At the r2SCAN+rVV10 level, the etch step (*Si)2(*SiH)Si(OH) + HF(g) + H2O(g) → (*Si)(*SiH)SiF(OH) + *SiH + H2O(g) (HF breaking the Si-Si back bond, with H2O as the proton's relay) on silicon (100)-(2×1) whose dimers each hold one OH and one hydrogen, with all OH on the same side of the row (periodic surface cell, 1.18 nm² in area) (remark: not checked against measurements) shows a co-adsorption energy of both molecules before reaction (negative if bound) of -1.48 eV, a reaction energy (from the separated reactants to the separated products) of -0.99 eV, a reaction energy (from the separated reactants to the adsorbed products, before desorption) of -1.55 eV and a desorption energy of the gaseous product of 0.56 eV.
According to LDA on r2SCAN geometries, 1/3[2-1-10](01-10) slip in MoC (#187) (remark: not checked against measurements) has a unstable stacking fault energy (relaxed only along the normal) of 4241 mJ/m².
According to r2SCAN+rVV10, a top Al atom (originally bonded to 4 F and 2 O) carrying 2 PMe3 on amorphous-state AlOF (on a reconstructed surface, cell area 1.39 nm²) (remark: a state may be metastable; one site of one small amorphous model) has a Bader charge of the Al atom of 2.52 e, a total Bader charge of the ligands of 0.19 e, an outward displacement of the Al atom of 1.78 Å, a length of the Al atom's shortest bond to the surface of 1.82 Å and a number of the Al atom's remaining bonds to the surface of 4.
According to r2SCAN+rVV10, SiMe3F adsorbed on bare anatase TiO2(101) (undissociated, 0.86 molecules/nm²) (remark: at best metastable, as a reacted form is lower in r2SCAN+rVV10) has a deformation energy of the surface of 0.10 eV, a deformation energy of the adsorbate of 0.05 eV, an interaction energy of the deformed adsorbate and surface of -1.07 eV and a nonlocal dispersion term of the adsorption energy of -0.33 eV.
At the r2SCAN molecular dynamics level, the recoil ejection of Cl from the surface of initially adsorbate-free Ru(0001) slab with Cl added at an areal density of 4.0 nm⁻² (T = 0 K, cell area A = 0.76 nm², E<sub>recoil</sub> = 4.087 eV, outward and ⊥ surface, outermost Cl bound to 3 substrate Ru atoms, single trajectory) shows a gain in potential energy (at 12.94 fs) of 0.77 eV, a gain in potential energy (at 24.23 fs) of 1.63 eV, a gain in potential energy (at 40.61 fs) of 2.48 eV, a gain in potential energy (at 61.39 fs) of 3.06 eV and a gain in potential energy (at 82.69 fs) of 3.32 eV.
At the TASK on r2SCAN geometries level, monoclinic β-Ga<sub>2</sub>O<sub>3</sub> (C2/m) with 8.33% of the Ga atoms replaced by Nb (3.2×10²¹ cm⁻³) (periodic neutral impurity centers of C<sub>1h</sub> symmetry, 6 O in the first coordination shell, pristine r2SCAN lattice vectors, non-SOC calculation) (remark: not checked against measurements; dopant states pin the Fermi level, so the carrier count is an estimate) shows a dopant scattering potential for electrons (rms matrix element times cell volume, between states 0.87 Å⁻¹ apart and 1.74 eV from the band edge) of 29 eV Å³.
According to optB86b-vdW on r2SCAN geometries, Ru on Al's site in TiAlN2 (I41/amd) (an ordered alloy) (remark: not checked against measurements) has a solution energy (against bulk Ru and bulk Al) of 3.12 eV.
At the r2SCAN+rVV10//rev-vdW-DF2 level, the reaction Al(dmap)Cl2* → AlCl2* + dmap* on Al-terminated θ-CuAl2(001) (dmap: 1-dimethylamino-2-propoxide) (remark: the same calculation in rev-vdW-DF2 missed its lab check) shows an activation barrier from the adsorbed reactant of 1.89 eV and an energy of the transition state relative to the gas-phase reactant of -0.01 eV.